| crystal | space group | case | functional | remark | result |
|---|---|---|---|---|---|
| amorphous SiO2 with 4.1 OH per nm² | - | band of the skeletal bend at CH bonded to two C (the 2nd highest in wavenumber of 3 such; one mode per cell) at the reacting site after the step O-H* + SiPh(OMe)3 → O-SiPh(OMe)2* + MeOH, 1.5 nm² cell | rev-vdW-DF2 | not checked against measurements; one small patch, and a learned potential made the glass; the product may have lower forms | infrared intensity (per cell, field normal to the surface) 0.1 km/mol |
| gaseous Ir(CO)(NH3) | - | name: ammine(carbonyl)iridium | ωB97M-V//ωB97X-D3(BJ) | - | change in the cation's energy on relaxing from the neutral's geometry -0.13 eV; change in the anion's energy on relaxing from the neutral's geometry -0.09 eV |
| (111) face of germanium capped with chlorine atoms | - | reaction SiH4(g) + Cl* → H* + SiH3Cl(g) (exchange with a surface group; the two bonds swap partners) at a surface Ge atom, slab model with a 1.25 nm² lateral cell | HSE06-D3(BJ)//r2SCAN+rVV10 with a CCSD(T) cluster correction | not checked against measurements | adsorption energy before reaction (negative if bound) -0.17 eV; reaction energy (from the separated reactants to the separated products) -0.26 eV; reaction energy (from the separated reactants to the adsorbed products, before desorption) -0.55 eV; desorption energy of the gaseous product 0.29 eV |
| elemental silicon (Si) | Fd-3m, No. 227 | (100) cleavage through a layer of substitutional In on Si sites, 1 In per 4 primitive in-plane unit cells (planar density 1.69 × 10¹⁴ cm⁻²), electrically neutral cell, fracture plane between layers initially 1.36 Å apart | PBEsol on rescaled r2SCAN geometries | not checked against measurements; may be of another magnetic state | change in the relaxed work of separation per In atom (its segregation energy from the crystal to the new surface, negative if it embrittles) -1.26 eV; relative change in the relaxed work of separation (from the pure crystal's) -12.8 %; relaxed work of separation (both faces together) 2.33 J/m² |
| bare W(100) | - | one impact of a neutral 25 eV He atom, incident along the normal, on a line that passes 0.81 Å from W at the top and 1.67 Å from W 1.5 Å below the top, slab at 0 K, at the moment of the greatest force on the projectile | PBEsol on r2SCAN geometries | not checked against measurements; one trajectory, not a mean | potential energy (relative to the slab at rest and the projectile far away) 21.02 eV |
| wurtzite GaN doped with 8.33% Gd on the cation sites | - | (0001) film, -2% biaxial strain, one Ga44Gd4N48 SQS | DFT (r2SCAN) | the same calculation in r2SCAN+rVV10 missed its lab check | optical permittivity perpendicular to c 5.52; optical permittivity along c 5.80 |
| beta-gallia | C2/m, No. 12 | Te-on-O substitution, on O bonded to 3 Ga at 1.91 Å on average, magnetization 0 μB per cell at charge +2 and 1 μB per cell at charge +1 | DFT (r2SCAN) | one charge is never the lowest (negative U) | mass-weighted displacement ΔQ between the charge states (+2/+1) 4.56 amu^½ Å; largest displacement of an atom between the charge states (+2/+1) 0.58 Å |
| adsorbed SiHF2 on Si-terminated Mo3Si(110) | - | - | rev-vdW-DF2 | - | shortest bond from adsorbate Si to surface Mo 2.50 Å; shortest bond from adsorbate Si to surface Si 2.77 Å; shortest bond from adsorbate H to surface Mo 1.83 Å; F-Si bond length within the adsorbate 1.62 Å; Si-H bond length within the adsorbate 1.71 Å |
| 3C-carborundum | F-43m, No. 216 | Ta interstitial, charge state +3 | HSE06 (partly with r2SCAN force constants) + T-matrix | not checked against measurements; the defect's scattering is probably a little low; a weak resonance can come from the cell's size; from a small supercell, whose images affect the defect strongly; rough, as a distortion around the defect is nearly unstable | resonant phonon-scattering frequency 2.9 THz |
| 2H-MoSe2 | P63/mmc | In on Mo's site, with the pure elements as reservoirs | r2SCAN+rVV10 with HSE06 band edges | not checked against measurements | formation energy with Fermi level in mid gap 4.07 eV; most stable charge with Fermi level in mid gap -1 e |
| yttrium- and gadolinium-doped Pca2_1 Hf0.5Zr0.5O2 with the two dopants on 3.12% and 3.12% of the cation sites respectively and 1.56% of the O sites vacant for charge compensation | - | stress-free, one Hf15Zr15YGdO63 SQS, most favourable unconstrained ferroelectric reversal path identified in a cell of 32 f.u. | r2SCAN+rVV10 | not checked against measurements | switching barrier 42.5 meV per formula unit |
| zinc-blende SiGe | F-43m | interstitial vanadium (V, which isn't a vacancy), an ordered alloy, net spin 3 μB at charge +2 and 4 μB at charge +1 | DFT (r2SCAN) | such barriers missed their lab check, and real ones can be far lower | classical capture barrier from the configuration-coordinate curves (hole capture at charge +1) 1.13 eV; Marcus capture barrier (hole capture at charge +1) 1.04 eV |